Calculated properties

RhCl(CO)₂* dissociation to Rh(CO)₂* + Cl* on H/Rh(211) with 11.2 H atoms/nm², 1.07 nm² cell; optB88-vdW//rev-vdW-DF2 (remark: the same calculation in rev-vdW-DF2 missed its lab check on clean surfaces' barriers; the barrier may be too high, as the path starts above the reactants' lowest state; any barrier to entering the layer is left out); energy of the transition state relative to the gas-phase reactant -3.19 eV
pristine (001) facet of m-HfO₂, surface Hf atom (bonded to 5 O, and to 2 F of the adsorbate; 1.1 Å below the adsorbate-free surface's top heavy atom) beside reacted NF3 (split into N (on O) and 3 × F (on Hf)), coverage 0.95 per nm²; HSE06 ΔSCF on r2SCAN+rVV10 geometries (remark: its lab check passed, but had no case like this; the surface is metastable, as it has a lower form; other products may be lower; less sure for a transition metal in a compound); core-level Hf 4f7/2 binding-energy shift (relative to the substrate's own line) 0.43 eV
wurtzite AlN, interstitial N, charge -3, Cs symmetry; r²SCAN; bond length N-Al (the shortest at the defect) 1.782 Å; net spin moment 0 μB
Co atom inserted into amorphous TeO₂, charge -1, mean over cells' lowest sites; r²SCAN (remark: this method missed its lab check; a learned potential made the glass; charge or spin leaves the guest in some cells); distance from Co to its nearest atom 1.90 Å
bare (100)-oriented copper surface, surface Cu atom (bonded to 8 Cu, and to Cl of the adsorbate; 0.1 Å above the adsorbate-free surface's top heavy atom; one of 3 alike) beside reacted SiHCl3 (split into Cl2HSi (on Cu) and Cl (on Cu)), coverage 0.99 per nm²; r2SCAN ΔSCF on r2SCAN+rVV10 geometries (remark: its lab check passed, but had no case like this; other products may be lower); core-level Cu 2p3/2 binding energy (from the Fermi level, calibrated to one measured line) 932.50 eV; core-level Cu 2p3/2 binding-energy shift (relative to the substrate's own line) -0.31 eV; initial-state part of the Cu 2p3/2 shift (relative to the substrate's own line) -0.59 eV; final-state (screening) part of the Cu 2p3/2 shift (relative to the substrate's own line) 0.28 eV
the reaction AlH(hfac)* → Al(hfac)* + H* on Al/Cu-terminated θ-CuAl2(101), hfac: hexafluoroacetylacetonate; rev-vdW-DF2 (remark: this method puts whole depositions too far uphill); reaction energy (each species adsorbed separately) 0.17 eV
bare Mo(110), band of the symmetric Mo-N stretch of NH bonded to three Mo (one mode per cell) at the reacting site after the step NH2* → NH* + H* (earlier: NH2 is adsorbed alone), 1.1 nm² cell; r2SCAN+rVV10 (remark: such values missed their lab check in r2SCAN+rVV10; the product may have lower forms); harmonic wavenumber 565 cm-1; harmonic wavenumber with D in place of H 554 cm-1
α-quartz SiO2 (P3221), C on O's site next to interstitial Li, net spin 1 μB at charge +2 and 2 μB at charge +1, in a metastable form at charge +1; DD-r2SCAN (remark: one charge is never the lowest (negative U); the pair isn't bound at some charges; such values missed their lab check); relaxation energy (charge +2, from the geometry of charge +1) 2.11 eV; relaxation energy (charge +1, from the geometry of charge +2) 3.83 eV